{"compound": "triclinic MgBi4O8", "space_group": "P1, #1", "system": "Bi-site As (AsBi) (site 3 of 4), 1 in every 8 substituted", "method": "DFT-PBEsol", "substitution energy [eV]": -1.87}
{"compound": "tetragonal Sc4AgCu", "space_group": "P4/mmm, #123", "system": "Cu-site Pt (PtCu), 1 in every 4 substituted", "method": "GAM", "remark": "doubtful: it includes the strain energy of another functional's geometry", "substitution energy [eV]": -1.62}
{"compound": "Sr3Ga2Al2", "space_group": "C2/m", "system": "Cd substituting for Al, 1 in 8", "method": "r2SCAN+rVV10", "substitution energy [eV]": 0.25}
{"compound": "SrLa3Al8", "space_group": "P3m1", "system": "Zn substituting for Al (site 1 of 4), 1 in 24", "method": "DFT (r2SCAN)", "substitution energy [eV]": 0.31}
{"compound": "cubic Ba2CdPoO6", "space_group": "Fm-3m, #225", "system": "O-site Cl (ClO), 1 in every 24 substituted", "method": "r2SCAN+rVV10", "remark": "doubtful", "substitution energy [eV]": 1.48}
{"compound": "tetragonal Pt9Zn2Sn", "space_group": "P4/mmm, #123", "system": "Pt-site Cu (CuPt) (site 1 of 4), 1 in every 18 substituted", "method": "hybrid DFT (HSE06)", "remark": "doubtful: it includes the strain energy of another functional's geometry", "substitution energy [eV]": 0.05}
{"compound": "monoclinic La2NiCuGe4", "space_group": "C2, #5", "system": "Ge-site Pb (PbGe) (site 2 of 4), 1 in every 16 substituted", "method": "GAM", "remark": "doubtful: it includes the strain energy of another functional's geometry", "substitution energy [eV]": 1.22}
{"compound": "tetragonal Ba2TiRuO6", "space_group": "I4/mmm, #139", "system": "Ba-site La (LaBa), 1 in every 6 substituted", "method": "PET-OMat-S (machine-learned potential)", "substitution energy [eV]": -1.91}
{"compound": "cubic IrRh3", "space_group": "Pm-3m, #221", "system": "Rh-site Au (AuRh), 1 in every 24 substituted", "method": "r2SCAN+rVV10", "remark": "doubtful: it includes the strain energy of another functional's geometry", "substitution energy [eV]": 0.91}
{"compound": "trigonal ordered Ba1.5Ca0.5GeO4", "space_group": "P-3m1, #164", "system": "O-site Cl (ClO) (2-fold site), 1 in every 16 substituted", "method": "hybrid DFT (HSE06)", "substitution energy [eV]": 3.62}
{"compound": "tetragonal ordered In0.8Al0.2P0.2As0.8", "space_group": "I-4m2, #119", "system": "As-site Si (SiAs) (next to 2 Al and 2 In), 1 in every 12 substituted", "method": "PET-OMAD-S (machine-learned potential)", "substitution energy [eV]": 1.45}
{"compound": "SrBi2O6", "space_group": "P-31m", "system": "P substituting for O, 1 in 18", "method": "hybrid DFT (HSE06)", "remark": "doubtful: it includes the strain energy of another functional's geometry", "substitution energy [eV]": 2.11}
{"compound": "Zr2AgS4", "space_group": "I41/amd", "system": "Ta substituting for Zr, 1 in 8", "method": "optB86b-vdW", "remark": "doubtful: it includes the strain energy of another functional's geometry", "substitution energy [eV]": 2.03}
{"compound": "Ru2As3P", "space_group": "Pm", "system": "Bi substituting for P, 1 in 4", "method": "TM", "remark": "doubtful: it includes the strain energy of another functional's geometry", "substitution energy [eV]": 1.67}
{"compound": "monoclinic Zr3N2", "space_group": "C2/m, #12", "system": "Zr-site Ti (TiZr) (site 1 of 2), 1 in every 21 substituted", "method": "MACE-MPA-0 (machine-learned potential)", "substitution energy [eV]": 0.42}
{"compound": "Sc3In2GaN6", "space_group": "P-3m1", "system": "O substituting for N (next to 3 Ga and 3 In), 1 in 18", "method": "BEEF-vdW", "remark": "doubtful: it includes the strain energy of another functional's geometry", "substitution energy [eV]": -2.86}
{"compound": "tetragonal ordered Hg0.5Zn0.5Se", "space_group": "P-4m2, #115", "system": "Se-site As (AsSe), 1 in every 16 substituted", "method": "N12", "remark": "doubtful: it includes the strain energy of another functional's geometry", "substitution energy [eV]": 1.52}
{"compound": "Cs3HSe2O8", "space_group": "C2/m", "system": "K substituting for Cs (9-fold site), 1 in 6", "method": "hybrid DFT (HSE06)", "remark": "doubtful: the cells may differ in a second way, such as a distortion that only some of them made, so their differences needn't come from the stated change", "substitution energy [eV]": 0.11}
{"compound": "tetragonal ordered TiVGe0.5Si0.5", "space_group": "P4mm, #99", "system": "vanadium-site W (W_{V}), 1 in every 8 substituted", "method": "hybrid DFT (HSE06)", "remark": "doubtful: it includes the strain energy of another functional's geometry", "substitution energy [eV]": 0.64}
{"compound": "tetragonal Y2GaSi2", "space_group": "P4/mbm, #127", "system": "Ga-site Zn (ZnGa), 1 in every 6 substituted", "method": "MS-PBEl", "remark": "doubtful: it includes the strain energy of another functional's geometry", "substitution energy [eV]": 0.10}
{"compound": "β-indium monoselenide", "space_group": "P6_3/mmc, #194", "system": "Se-site Sc (ScSe), 1 in every 16 substituted", "method": "hybrid DFT (HSE06)", "remark": "doubtful: it includes the strain energy of another functional's geometry", "substitution energy [eV]": 2.55}
{"compound": "cubic TiCoNiAl", "space_group": "F-43m, #216", "system": "Co-site Au (AuCo), 1 in every 8 substituted", "method": "DFT-PBEsol", "substitution energy [eV]": 0.56}
{"compound": "trigonal ordered WS0.5Se0.5Te", "space_group": "P3m1, #156", "system": "Se-site P (PSe), 1 in every 4 substituted", "method": "rev-vdW-DF2", "substitution energy [eV]": 0.99}
{"compound": "Ba2Sc2O5", "space_group": "Pbam", "system": "Pb substituting for Ba, 1 in 8", "method": "rVV10", "remark": "doubtful: it includes the strain energy of another functional's geometry", "substitution energy [eV]": 3.82}